DFT results

Task: estimate the HSE06 ΔSCF result for a Hf atom (bonded to 7 O at 2.08 to 2.42 Å; 6.0 Å into the amorphous HfO2 from the interface) in a stack of amorphous HfO2 on amorphous SiO2 (model 2) (remark: atoms' shifts narrowly missed their lab check; one small model of the interface; the frozen core made Hf's shifts 21% too large in test molecules).
Answer: Hf 4f chemical shift from the average binding energy in the bulk-like region of the amorphous HfO₂ -0.08 eV

Q: What does PBEsol ΔSCF on r²SCAN geometries give for Ir on Hf's site in monoclinic HfO2 in P21/c (charge -3, atom: Hf with 7 O at 2.06 to 2.32 Å and 1 Ir at 2.66 Å, 2.7 Å from the defect) (remark: such values missed their lab check, which had only other elements; the frozen core may make Hf's shifts 10 to 20% too large)?
A: The ΔE_B(Hf 4f) relative to the perfect crystal is -1.02 eV.